{"compound": "orthorhombic RhTa", "space_group": "Pmma", "method": "PBEsol+SOC", "theoretical energy band gap [eV]": 0.00, "experiment": "RhTa (phase not stated): band gap = 0 eV (a metal, no gap)"}
{"compound": "hexagonal GaRuMg2(10-10) slab", "space_group": "P6_3/mmc", "system": "film thickness 14.9 Å", "method": "optB88-vdW", "average DOS within approximately ±0.2 eV of the Fermi level [states/eV per atom]": 0.556}
{"compound": "tetragonal SnZn3Pt4Ca2", "space_group": "P-4m2", "system": "In substitutional on Zn (5-fold site), substituted fraction x = 1/12", "method": "PBEsol", "average DOS within approximately ±0.4 eV of the Fermi level [states/eV per atom]": 0.363}
{"compound": "Ti2MnTe6", "system": "sheet", "method": "r2SCAN", "average DOS within approximately ±0.4 eV of the Fermi level [states/eV per atom]": 0.441, "spin polarization near E_F [%]": -2.00, "highest spin moment of any atom [μB]": 3.179}
{"compound": "orthorhombic Ir5VNb2", "space_group": "Amm2", "method": "revTPSS", "average DOS within approximately ±0.4 eV of the Fermi level [states/eV per atom]": 0.726, "spin polarization near E_F [%]": 6.67, "highest spin moment of any atom [μB]": 0.771}
{"compound": "tetragonal Al2Cu9Ge", "space_group": "P4/mmm", "system": "In substitutional on Ge, substituted fraction x = 1/4", "method": "PBEsol", "substitutional energy [eV]": 0.31}
{"compound": "tetragonal cesium hydrosulfide (CsHS)", "space_group": "I4/m", "system": "Bi substitutional on S, substituted fraction x = 1/8", "method": "r2SCAN", "cell spin magnetic moment [μB]": 1, "highest spin moment of any atom [μB]": 0.393}
{"compound": "monoclinic Al3Au2Ba(110) slab", "space_group": "C2/m", "system": "film thickness 12.5 Å", "method": "MS0", "work function [eV]": 3.34}
{"compound": "tetragonal In2Au2La(100) slab", "space_group": "I4/mmm", "system": "film thickness 6.5 Å", "method": "r2SCAN", "average nearest-neighbor distance [angstrom]": 2.839, "distance between the top and bottom atomic planes of the slab [angstrom]": 4.762, "shortest interatomic contact [angstrom]": 2.682}
{"compound": "tetragonal Zn2Cd2MgO5", "space_group": "I-4m2", "system": "Cu substitutional on Zn, substituted fraction x = 1/10", "method": "r2SCAN", "substitutional energy [eV]": 2.43}
{"compound": "monoclinic TiSn2Te2Se4", "space_group": "C2/m", "method": "r²SCAN+rVV10", "remark": "doubtful: it includes the strain energy of another functional's geometry", "enthalpy of formation [eV per atom]": -0.52}
{"compound": "monoclinic ZnRhMg", "space_group": "Pm", "method": "optPBE-vdW", "average DOS within approximately ±0.4 eV of the Fermi level [states/eV per atom]": 0.271}
{"compound": "orthorhombic Ni3CoFe2(010) slab", "space_group": "Cmmm", "system": "film thickness 5.2 Å", "method": "r2SCAN", "surface energy γ [J/m^2]": 2.55}
{"compound": "rhombohedral In4Ag2RhBa", "space_group": "R-3m", "method": "PBEsol", "lowest Γ-point phonon frequency excluding acoustic modes (imaginary reported as negative) [cm⁻¹]": 50.64}
{"compound": "CaZn3Al", "space_group": "I4mm", "system": "In substituting for Zn (4-fold site), 1 in 15", "method": "HSE06", "substitutional energy [eV]": -0.20}
{"compound": "hexagonal SnRh3(10-10) slab", "space_group": "P6_3/mmc", "system": "film thickness 9.6 Å", "method": "r2SCAN", "work function [eV]": 4.67}
{"compound": "monoclinic lithium orthoantimonate (Li3SbO4)", "space_group": "P2/c", "method": "B1WC", "theoretical energy band gap [eV]": 4.95}
{"compound": "silicon phosphide (SiP)", "system": "As substitutional on Si in a sheet, substituted fraction x = 1/32", "method": "LDA", "work function [eV]": 4.79}
{"compound": "trigonal NiPd(11-20) slab", "space_group": "P3m1", "system": "film thickness 6.6 Å", "method": "r2SCAN", "work function [eV]": 4.56}
{"compound": "orthorhombic strontium stannate(001) slab", "space_group": "Pnma", "system": "film thickness 5.7 Å", "method": "MACE-MPA-0 (machine-learned potential)", "remark": "doubtful", "surface energy γ [J/m^2]": 0.97}
{"compound": "Ba3SrAu4", "space_group": "Im-3m", "system": "neutral Sr vacancy, 32-atom cell", "method": "r2SCAN", "mean outward relaxation of the nearest neighbours around the defect [angstrom]": 0.257, "displacement d_max of the most displaced host atom [angstrom]": 0.257}
{"compound": "NbW4", "space_group": "C2/m", "system": "(110) surface, 4.2 Å film", "method": "r²SCAN+SOC", "work function [eV]": 4.51}
{"compound": "tetragonal Ag2MgBa3(110) slab", "space_group": "P4/mmm", "system": "film thickness 8.6 Å", "method": "HISS", "remark": "doubtful", "average DOS within approximately ±0.2 eV of the Fermi level [states/eV per atom]": 0.879}
{"compound": "orthorhombic La2OSe2(110) slab", "space_group": "Cmc2_1", "system": "film thickness 8.0 Å", "method": "PBEsol", "electron affinity (EA) [eV]": 3.01}
{"compound": "monoclinic Pb2Si5Ge3O18", "space_group": "Pm", "method": "PBEsol", "remark": "doubtful", "reciprocal of the direction-averaged inverse hole effective mass [m_e]": 2.934}
{"compound": "tetragonal Hg2CdMgSe4", "space_group": "P4mm", "method": "PBEsol", "mean atomic volume [Å3/atom]": 22.4}
{"compound": "trigonal Ga3Ir2Sc3", "space_group": "P31m", "system": "La substitutional on Sc, substituted fraction x = 1/9", "method": "vdW-DF-C09", "average DOS within approximately ±0.4 eV of the Fermi level [states/eV per atom]": 0.531}
{"compound": "rhombohedral RhSrF6", "space_group": "R-3m", "system": "neutral H at an interstitial site, vs. pure elements, 24 atoms/cell", "method": "r2SCAN", "remark": "doubtful: the reference from which the result counts may be unsound", "formation energy E_f [eV]": -0.70}
{"compound": "tetragonal AuNb2", "space_group": "P4/nmm", "method": "r²SCAN+rVV10", "mean atomic volume [Å3/atom]": 17.6}
{"compound": "ZrNi4Ga", "space_group": "F-43m", "system": "Cd substituting for Ga, 1 in 4", "method": "r²SCAN+SOC", "substitutional energy [eV]": 0.43}
{"compound": "tetragonal TaHfC2(110) slab", "space_group": "P4/nmm", "system": "film thickness 6.8 Å", "method": "HSE06", "remark": "doubtful", "work function [eV]": 3.41}
{"compound": "trigonal Ga2Mn2Si(0001) slab", "space_group": "P-3m1", "system": "film thickness 10.0 Å", "method": "PBEsol", "work function [eV]": 4.50}